DFT results

Compound	Space group	System	Functional	Mean electron mass [m_e]
ordered InSe₀.₅S₀.₅	P6₃mc	freestanding sheet, 2-layer stack	rVV10	0.17